{"formula": "clean Ru(0001)", "case": "MoO2Cl2 adsorbed on a full inhibitor layer of aniline (bound by aniline → C6H6N* + ½ H2; 1.9 per nm²), less one molecule per cell,, 1.57 nm² cell", "xc": "transition-state theory on r²SCAN+rVV10", "remark": "not checked against measurements; with estimated vibrations", "Arrhenius activation energy of molecular desorption (400 °C) [eV]": 2.99, "log10 of the prefactor of molecular desorption in s⁻¹ (400 °C)": 17.4, "log10 of the rate constant of molecular desorption in s⁻¹ (250 °C)": -11.4, "log10 of the rate constant of molecular desorption in s⁻¹ (400 °C)": -5.0, "log10 of the rate constant of molecular desorption in s⁻¹ (550 °C)": -0.9}
{"formula": "amorphous SiO2 with 4.1 OH per nm², carrying the product of O-H* + Ru(EtCp)(dmpd) → O-Ru(EtCp)* + Hdmpd", "case": "H2 adsorbed, 1.45 nm² cell", "xc": "transition-state theory on optB88-vdW//r²SCAN+rVV10", "remark": "not checked against measurements; one patch of a glass that a learned potential made; the precursor's own reaction is doubtful; the slab has a lower form", "Arrhenius activation energy of molecular desorption (250 °C) [eV]": 0.25, "log10 of the rate constant of molecular desorption in s⁻¹ (150 °C)": 12.3, "log10 of the rate constant of molecular desorption in s⁻¹ (250 °C)": 12.9}
{"formula": "amorphous Si3N4 with 4.3×10¹⁴ cm⁻² NH2 and 4.3×10¹⁴ cm⁻² NH", "case": "dicarbonyl(cyclopentadienyl)(ethyl)ruthenium adsorbed on a full inhibitor layer of acetylacetone (enol) (bound by Hacac + NH2* → C5H7O2* + NH3; 3.4 per nm²), less one molecule per cell,, 1.16 nm² cell", "xc": "transition-state theory on rev-vdW-DF2//r²SCAN+rVV10", "remark": "not checked against measurements; one patch of a glass that a learned potential made; the slab has a lower form; with estimated vibrations", "Arrhenius activation energy of molecular desorption (250 °C) [eV]": 0.67, "log10 of the rate constant of molecular desorption in s⁻¹ (150 °C)": 10.0, "log10 of the rate constant of molecular desorption in s⁻¹ (250 °C)": 11.5, "log10 of the rate constant of molecular desorption in s⁻¹ (350 °C)": 12.5}
{"formula": "clean W(110)", "case": "bis(cyclopentadienyl)dimethylhafnium adsorbed on a full inhibitor layer of 3-hexyne (bound by hexyne → C6H9* + ½ H2; 3.4 per nm²), less one molecule per cell,, 1.48 nm² cell", "xc": "transition-state theory on r²SCAN+rVV10", "remark": "not checked against measurements; with estimated vibrations", "Arrhenius activation energy of molecular desorption (250 °C) [eV]": 0.69, "log10 of the prefactor of molecular desorption in s⁻¹ (250 °C)": 17.8, "log10 of the rate constant of molecular desorption in s⁻¹ (150 °C)": 9.5, "log10 of the rate constant of molecular desorption in s⁻¹ (250 °C)": 11.1, "log10 of the rate constant of molecular desorption in s⁻¹ (350 °C)": 12.2}
{"formula": "amorphous Al2O3 with 7.2×10¹⁴ OH/cm²", "case": "GeH4 adsorbed, 1.11 nm² cell", "xc": "transition-state theory on optB88-vdW//r²SCAN+rVV10", "remark": "not checked against measurements; includes a surface proton's move; one patch of a glass that a learned potential made; the slab has a lower form", "Arrhenius activation energy of molecular desorption (250 °C) [eV]": 0.32, "log10 of the rate constant of molecular desorption in s⁻¹ (150 °C)": 10.6, "log10 of the rate constant of molecular desorption in s⁻¹ (250 °C)": 11.4, "log10 of the rate constant of molecular desorption in s⁻¹ (350 °C)": 11.9, "log10 of the rate constant of molecular desorption in s⁻¹ (450 °C)": 12.2}
{"formula": "clean Mo(110)", "case": "trichloro(propyl)silane adsorbed, 1.12 nm² cell", "xc": "transition-state theory on rev-vdW-DF2//r²SCAN+rVV10", "remark": "this method missed its lab check on desorption", "Arrhenius activation energy of molecular desorption (250 °C) [eV]": 0.80, "log10 of the rate constant of molecular desorption in s⁻¹ (150 °C)": 8.0, "log10 of the rate constant of molecular desorption in s⁻¹ (250 °C)": 9.8, "log10 of the rate constant of molecular desorption in s⁻¹ (350 °C)": 11.1, "log10 of the rate constant of molecular desorption in s⁻¹ (450 °C)": 11.9}
{"formula": "bare TiN(100)", "case": "WF6 adsorbed on a full inhibitor layer of acetic acid (bound by AcOH → C2H3O2* + ½ H2; 5.6 per nm²), less one molecule per cell,, 1.78 nm² cell", "xc": "transition-state theory on rev-vdW-DF2//r²SCAN+rVV10", "remark": "not checked against measurements; with estimated vibrations", "Arrhenius activation energy of molecular desorption (400 °C) [eV]": 1.84, "log10 of the rate constant of molecular desorption in s⁻¹ (250 °C)": 0.2, "log10 of the rate constant of molecular desorption in s⁻¹ (400 °C)": 4.1, "log10 of the rate constant of molecular desorption in s⁻¹ (550 °C)": 6.6}
{"formula": "amorphous HfO2 with 6.7×10¹⁴ OH/cm²", "case": "HfCl4 adsorbed on a full inhibitor layer of pyrrole (bound by pyrrole + OH* → C4H4N* + H2O; 3.3 per nm²), 1.19 nm² cell", "xc": "transition-state theory on HSE06-D3(BJ)//r²SCAN+rVV10", "remark": "not checked against measurements; one patch of a glass that a learned potential made; with estimated vibrations", "Arrhenius activation energy of molecular desorption (250 °C) [eV]": 1.08, "log10 of the rate constant of molecular desorption in s⁻¹ (150 °C)": 5.4, "log10 of the rate constant of molecular desorption in s⁻¹ (250 °C)": 7.8, "log10 of the rate constant of molecular desorption in s⁻¹ (350 °C)": 9.5}